Simulation summary

With GGA-PBEsol, we obtain for Ti5Si (space group Cmmm) (remark: doubtful: it relaxed to a cell whose proportions differ from the given one's by over 8%) a N(E) within ~0.2 eV of E_F of 1.351 states/eV per atom. Calculations on TaSi (space group Pnma) (ε_[001] = +0.5%, uniaxial) with r2SCAN+SOC yield a N(E) within ~0.2 eV of E_F of 0.468 states/eV per atom, an energy relative to the unstrained structure of 0.413 meV/atom and a σ (uniaxial, tension positive) of 1.719 GPa. With optB86b-vdW, we obtain for rock-salt indium phosphide a N(E) within ~0.2 eV of E_F of 0.557 states/eV per atom and a mean Fermi speed of 7.229 10⁵ m/s. With HSE, we obtain for NiLi7 (space group Fm-3m) (remark: doubtful: a missing or small moment may come from starting with too little spin, or none) a N(E) within ~0.2 eV of E_F of 0.360 states/eV per atom. Calculations on TiRhSn (space group P63/mmc) with r2SCAN+D3(BJ) yield a N(E) within ~0.2 eV of E_F of 0.633 states/eV per atom. With mBEEF, we obtain for Sn5Mg (space group P-6m2) a N(E) within ~0.2 eV of E_F of 0.490 states/eV per atom. Calculations on FeSc3O (space group Pm-3m) ((111) plane strained biaxially by -1%) with AM05 yield a N(E) within ~0.2 eV of E_F of 1.194 states/eV per atom, a spin polarization near the Fermi level of 16.29 % and a max. atomic spin moment m_s of 2.281 μB. Calculations on AlLa3C (space group Pm-3m) with r²SCAN yield a N(E) within ~0.2 eV of E_F of 0.625 states/eV per atom. With MS-PBEl, we obtain for B2 nickel monoaluminide (shear strain of +4.5% between the [110] and [001] directions) a N(E) within ~0.2 eV of E_F of 0.412 states/eV per atom, a mean Fermi speed of 7.097 10⁵ m/s, an energy relative to the unstrained structure of 10.43 meV/atom and a shear component of the stress tensor of 6.150 GPa. Calculations on ordered AlAs0.4Sb0.6 (space group R-3m) with optB86b-vdW yield a N(E) within ~0.2 eV of E_F of 0.426 states/eV per atom. Measurements on unstrained SrRuO3 (perovskite, Pnma) find an ordered moment of 1.4 μB (for Ru, neutron diffraction). Calculations on tetragonal perovskite SRO (space group I4/mcm) ((110) plane strained biaxially by +0.5%) with DFT-LDA yield a N(E) within ~0.2 eV of E_F of 0.682 states/eV per atom, a spin polarization near the Fermi level of -9.44 % and a max. atomic spin moment m_s of 0.927 μB. With r²SCAN, we obtain for ZnIr2Zr (space group P4/mmm) ((110) plane strained biaxially by -0.75%) a N(E) within ~0.2 eV of E_F of 0.212 states/eV per atom, a mean Fermi speed of 5.937 10⁵ m/s, an energy relative to the unstrained structure of 2.328 meV/atom and an average in-plane stress (tensile positive) of -3.125 GPa.